First-principles data

With PET-OMat-S (machine-learned potential), we obtain for FeReAu2Ga4 in Pmm2 (1 + 1 superlattice) a Θ_D (elastic) of 225.2 K. With AM05, we obtain for Hf2Ta2WRu in P4/mmm (1 + 1 superlattice) (remark: doubtful: it includes the strain energy of another functional's geometry) an enthalpy of formation of -0.24 eV per atom.